DFT results

Formula  Symmetry  System  Functional  Remark  Result
cubic CaF₂  Fm3̄m  La-for-Ca substitution (La_Ca), net magnetization 0 μB (q = -1), 1 μB (q = -2)  HSE06 hybrid DFT  -  configuration coordinate displacement ΔQ for the -1/-2 transition 1.82 amu^½ Å; maximum displacement of any atom between the q = -1 and q = -2 geometries 0.12 angstrom
wurtzite GaN with Fe on 4.17% of the cation sites  -  stress-free, one quasi-random Ga46Fe2N48 cell  HSE06 hybrid DFT  this method missed its lab check  calculated band gap Eg (counting any defect levels) 3.1 eV
antipolar orthorhombic (Pbca) HfO2 with La on 6.25% of the cation sites and compensating vacancies on 1.56% of the O sites  -  clamped to the polar phase's (001) plane at +2% biaxial strain, in its own lowest orientation, one quasi-random Hf30La2O63 cell  r2SCAN+rVV10  -  mean atomic charge of La from Bader analysis 2.14 e; mean atomic charge of Hf from Bader analysis 2.73 e; mean atomic charge of O from Bader analysis -1.37 e
Ni(iPr-amd)2 adsorbed on Ni/Si-terminated NiSi(111) precovered with 0.6 iPr-amd per nm²  -  1.54 nm² cell, iPr-amd: N,N'-diisopropylacetamidinate  rev-vdW-DF2  the surface itself rearranges  d_min(Ni–Si), adsorbate Ni to surface Si 2.30 angstrom; shortest bond between an Ni atom of the adsorbate and an Ni atom of the surface 2.42 angstrom; d_min(C–Si), adsorbate C to surface Si 2.10 angstrom; d_min(N–Si), adsorbate N to surface Si 1.81 angstrom; longest C-C bond length in the adsorbate 1.55 angstrom; longest nickel-nitrogen bond length in the adsorbate 2.02 angstrom
wurtzite OZn  -  Ir-for-Zn substitution (Ir_Zn), net magnetization 2 μB (q = +1), 3 μB (q = 0)  r2SCAN meta-GGA  one charge would lose its carrier to a band; from an extrapolated curve; such values missed their lab check  relaxation energy in charge state 0, from the equilibrium geometry of charge state +1 1.58 eV
B interstitial at the Al-terminated θ-CuAl₂(001)–N-terminated WC-type TaN(0001) coincidence interphase boundary  -  most stable interstitial site that displaces no host atom, one solute atom per 1.08 nm², matched at 3:15 surface cells, rotated by 15°, TaN strained by 0.1% and -3.7%  r2SCAN meta-GGA  not checked against measurements; an idealized interface, with no sites tried inside the TaN  interstitial segregation energy with respect to bulk CuAl₂ (negative if segregation is exothermic) -0.43 eV
amorphous Ga-Zn oxide (Ga:Zn = 5:1)  -  O atom (bonded to 2 Ga and 1 Zn; 2.49 Å from the defect) at an O vacancy holding two H (charge 0; as two H on metals; the missing O was bonded to 3 Ga; nearest metals Ga at 1.7 Å, Ga at 1.9 Å, Ga at 2.3 Å, Ga at 3.3 Å and Ga at 3.4 Å)  LAK on r2SCAN geometries  such values missed their lab check; a learned potential made the glass  ¹⁷O quadrupolar coupling constant C_Q 5.68 MHz
Ge(111) with a single hydrogen atom chemisorbed on each first-layer germanium atom  -  etch step (*Ge)Ge(OH)3 + H2O(g) → *GeH + Ge(OH)4(g) (H2O breaking the last Ge-Ge back bond; once the site has reacted with 2 H2O), cell area 1.25 nm²  r2SCAN+rVV10  -  change in surface-normal dipole per cell at the TS vs. the pre-reaction surface (outward positive) 0.04 e Å; q_Hirshfeld(reacting O, TS) -0.14 e; q_Hirshfeld(reacting H, TS) 0.11 e
SnS-type monolayer of SiGeTe₂ (Si and Te above, Ge and Te below)  -  structural relaxation initialized in a polar state  r2SCAN+rVV10  not checked against measurements; another form is lower than the polar one  valence band maximum relative to the vacuum above, at 0.72 of the way from Γ to X -4.096 eV; conduction-band minimum (CBM) located 0.85 of the way from Γ to Y, measured from the upper-surface vacuum level -3.438 eV
wurtzite GaN  -  Ca-vacancy pair (Ca_Ga–Vac_Ga), net magnetization 2 μB (q = +2), 1 μB (q = +1)  r2SCAN meta-GGA  the same atoms are lower as another defect; one charge would lose its carrier to a band; such values missed their lab check  effective vibrational energy ħΩ of the charge +2 state along the +2/+1 configuration coordinate 28 meV; relaxation energy in charge state +1, from the equilibrium geometry of charge state +2 0.44 eV; mean number of phonons emitted (Huang–Rhys factor) on relaxing in charge state +1 from the charge +2 geometry 12; effective vibrational energy ħΩ of the charge +1 state along the +2/+1 configuration coordinate 27 meV; emission FWHM at 0 K for electron capture in charge state +2 0.33 eV
decomposition of MoOCl₄* to MoOCl₃* + Cl* over silicon-terminated tetragonal MoSi₂(112) with preadsorbed iodine (5.6 atoms/nm²)  -  supercell area of 1.24 nm²  rev-vdW-DF2  the surface itself rearranges; the layer rearranges into a higher form than its reference, and a lower one may exist; the search may have missed a lower arrangement of the layer  breaking Mo-Cl bond distance at the TS 3.88 angstrom; imaginary frequency of the transition state (magnitude, rigid slab) 34 cm^-1; q_Bader(ads) at the TS -1.61 e; change in forward activation energy on including zero-point energy -0.02 eV
(001) SrTiO₃/SrHfO₃ perovskite SL  -  1/3 cation-layer sequence, fully relaxed, Pc symmetry, pseudocubic axes ordered a ≤ b  DFT (PBEsol)  the same calculation in PBEsol on the r2SCAN+rVV10 structure missed its lab check  ε∞ along a 4.64; ε∞ along b 4.64; c-axis electronic dielectric constant 4.71